Calculated properties

At the r²SCAN level, TbCrO₄ in I4₁/amd, no. 141 (remark: 4f levels left out) shows a total magnetic moment without the 4f contribution of 1 μB per formula unit, a μ₀M (excl. 4f moments) of 0.15 T and a percent spin polarization at the Fermi level excluding 4f moments of 100.